When spinel MgY$_2$S$_4$ (Fd$\bar{3}$m) is calculated with r2SCAN, the average on-site harmonic force constant for yttrium is 147 N/m, the average on-site harmonic force constant for magnesium is 82 N/m and the average on-site harmonic force constant for sulfur is 108 N/m.
When Hg$_2$GeSe$_4$ (I$\bar{4}$) is calculated with r2SCAN+rVV10, the average on-site harmonic force constant for mercury is 65 N/m, the average on-site harmonic force constant for germanium is 204 N/m and the average on-site harmonic force constant for selenium is 115 N/m.
When Gd3YO6 (R-3) is calculated with r2SCAN, the average on-site harmonic force constant for gadolinium is 235 N/m, the average on-site harmonic force constant for yttrium is 258 N/m and the average on-site harmonic force constant for oxygen is 153 N/m.
We ran r2SCAN on tantalum phosphide (TaP) (I4$_1$md) and found that its average on-site harmonic force constant for tantalum is 296 N/m and its average on-site harmonic force constant for phosphorus is 242 N/m.
We ran r2SCAN on scandium ruthenium silicide (Sc$_2$RuSi$_2$) (C2/m) and found that its average on-site harmonic force constant for scandium is 110 N/m, its average on-site harmonic force constant for ruthenium is 231 N/m and its average on-site harmonic force constant for silicon is 175 N/m.
When RbLi2Ga2(BO3)3 (P2/c) is calculated with r2SCAN, the average on-site harmonic force constant for rubidium is 32 N/m, the average on-site harmonic force constant for lithium is 93 N/m, the average on-site harmonic force constant for gallium is 389 N/m, the average on-site harmonic force constant for boron is 627 N/m and the average on-site harmonic force constant for oxygen is 352 N/m.
We ran r2SCAN on EuOHBr (C2/m) and found that its average on-site harmonic force constant for europium is 107 N/m, its average on-site harmonic force constant for oxygen is 342 N/m, its average on-site harmonic force constant for hydrogen is 277 N/m and its average on-site harmonic force constant for bromine is 41 N/m.
When gadolinium yttrium oxide (GdY$_3$O$_6$) (C2) is calculated with r2SCAN, the average on-site harmonic force constant for gadolinium is 250 N/m, the average on-site harmonic force constant for yttrium is 242 N/m and the average on-site harmonic force constant for oxygen is 160 N/m.
We ran r2SCAN on stannite SnZnCu$_2$Se$_4$ and found that its average on-site harmonic force constant for copper is 63 N/m, its average on-site harmonic force constant for zinc is 88 N/m, its average on-site harmonic force constant for tin is 169 N/m and its average on-site harmonic force constant for selenium is 130 N/m.
When vanadium nickel phosphide (VNiP) (Pnma) is calculated with r2SCAN, the average on-site harmonic force constant for vanadium is 163 N/m, the average on-site harmonic force constant for nickel is 175 N/m and the average on-site harmonic force constant for phosphorus is 231 N/m.
We ran r2SCAN on YCuZnAs2 (P3m1, no. 156) and found that its average on-site harmonic force constant for yttrium is 109 N/m, its average on-site harmonic force constant for copper is 51 N/m, its average on-site harmonic force constant for zinc is 79 N/m and its average on-site harmonic force constant for arsenic is 143 N/m.
We ran r2SCAN on yttrium gallium oxide (Y$_3$GaO$_6$) (Cmc2$_1$) and found that its average on-site harmonic force constant for yttrium is 239 N/m, its average on-site harmonic force constant for gallium is 366 N/m and its average on-site harmonic force constant for oxygen is 189 N/m.
When sodium erbium oxide (NaErO$_2$) (C2/c) is calculated with r2SCAN, the average on-site harmonic force constant for sodium is 66 N/m, the average on-site harmonic force constant for erbium is 261 N/m and the average on-site harmonic force constant for oxygen is 152 N/m.
We ran r2SCAN on Sr$_2$LiSiO$_4$F (P2$_1$/m) and found that its average on-site harmonic force constant for lithium is 66 N/m, its average on-site harmonic force constant for strontium is 114 N/m, its average on-site harmonic force constant for silicon is 776 N/m, its average on-site harmonic force constant for oxygen is 262 N/m and its average on-site harmonic force constant for fluorine is 74 N/m.
When NbOF$_3$ (Aem2) is calculated with r2SCAN+rVV10, the average on-site harmonic force constant for niobium is 628 N/m, the average on-site harmonic force constant for oxygen is 263 N/m and the average on-site harmonic force constant for fluorine is 151 N/m.
We ran r2SCAN on CaGe3 (I4/mmm) and found that its average on-site harmonic force constant for calcium is 61 N/m and its average on-site harmonic force constant for germanium is 73 N/m.
We ran r2SCAN on cubic Gd$_2$Ge$_2$O$_7$ and found that its average on-site harmonic force constant for gadolinium is 252 N/m, its average on-site harmonic force constant for germanium is 365 N/m and its average on-site harmonic force constant for oxygen is 224 N/m.
We ran r2SCAN+U on NaV(SO4)2 (C2/m) and found that its average on-site harmonic force constant for sodium is 33 N/m, its average on-site harmonic force constant for vanadium is 329 N/m, its average on-site harmonic force constant for sulfur is 1215 N/m and its average on-site harmonic force constant for oxygen is 370 N/m.
When Ta2RuPtSn2 (I-42d) is calculated with r2SCAN, the average on-site harmonic force constant for tantalum is 220 N/m, the average on-site harmonic force constant for ruthenium is 274 N/m, the average on-site harmonic force constant for platinum is 233 N/m and the average on-site harmonic force constant for tin is 196 N/m.
We ran r2SCAN on Na2HfSi2O7 (P-1) and found that its average on-site harmonic force constant for sodium is 44 N/m, its average on-site harmonic force constant for hafnium is 411 N/m, its average on-site harmonic force constant for silicon is 748 N/m and its average on-site harmonic force constant for oxygen is 310 N/m.
We ran r2SCAN+rVV10 on nickel gallium selenide (NiGa$_2$Se$_4$) (P$\bar{3}$m1) and found that its average on-site harmonic force constant for nickel is 103 N/m, its average on-site harmonic force constant for gallium is 156 N/m and its average on-site harmonic force constant for selenium is 135 N/m.
We ran r2SCAN on CaCu$_4$Al$_8$ intermetallic (I4/mmm) and found that its average on-site harmonic force constant for calcium is 105 N/m, its average on-site harmonic force constant for copper is 95 N/m and its average on-site harmonic force constant for aluminum is 114 N/m.
We ran r2SCAN on NbP2 (C2/m) and found that its average on-site harmonic force constant for niobium is 330 N/m and its average on-site harmonic force constant for phosphorus is 178 N/m.
When Mg2Si5N8 (Cc) is calculated with r2SCAN, the average on-site harmonic force constant for magnesium is 137 N/m, the average on-site harmonic force constant for silicon is 588 N/m and the average on-site harmonic force constant for nitrogen is 418 N/m.
We ran r2SCAN on ABW-type LiZnPO$_4$·H$_2$O and found that its average on-site harmonic force constant for lithium is 84 N/m, its average on-site harmonic force constant for zinc is 196 N/m, its average on-site harmonic force constant for hydrogen is 281 N/m, its average on-site harmonic force constant for phosphorus is 1020 N/m and its average on-site harmonic force constant for oxygen is 395 N/m.
We ran r2SCAN on RbCO$_2$N$_4$ (C2/c) and found that its average on-site harmonic force constant for rubidium is 31 N/m, its average on-site harmonic force constant for carbon is 740 N/m, its average on-site harmonic force constant for oxygen is 368 N/m and its average on-site harmonic force constant for nitrogen is 630 N/m.
We ran r2SCAN on NbPtGa intermetallic (F$\bar{4}$3m) and found that its average on-site harmonic force constant for niobium is 244 N/m, its average on-site harmonic force constant for platinum is 244 N/m and its average on-site harmonic force constant for gallium is 135 N/m.
When B2 InPd is calculated with r2SCAN, the average on-site harmonic force constant for palladium is 56 N/m and the average on-site harmonic force constant for indium is 106 N/m.
We ran r2SCAN+rVV10 on magnesium mercury cadmium sulfide (MgHgCd$_2$S$_4$) (I$\bar{4}$2m) and found that its average on-site harmonic force constant for magnesium is 113 N/m, its average on-site harmonic force constant for mercury is 70 N/m, its average on-site harmonic force constant for cadmium is 99 N/m and its average on-site harmonic force constant for sulfur is 126 N/m.
We ran r2SCAN+U+rVV10 on VNICl3 (P-1) and found that its average on-site harmonic force constant for vanadium is 417 N/m, its average on-site harmonic force constant for nitrogen is 338 N/m, its average on-site harmonic force constant for iodine is 112 N/m and its average on-site harmonic force constant for chlorine is 93 N/m.
When AlGaMgTe$_3$Se (P1) is calculated with r2SCAN+rVV10, the average on-site harmonic force constant for magnesium is 81 N/m, the average on-site harmonic force constant for gallium is 134 N/m, the average on-site harmonic force constant for aluminum is 145 N/m, the average on-site harmonic force constant for tellurium is 110 N/m and the average on-site harmonic force constant for selenium is 117 N/m.
When gallium ruthenium fluoride (GaRuF$_6$) (R$\bar{3}$) is calculated with r2SCAN, the average on-site harmonic force constant for gallium is 334 N/m, the average on-site harmonic force constant for ruthenium is 528 N/m and the average on-site harmonic force constant for fluorine is 147 N/m.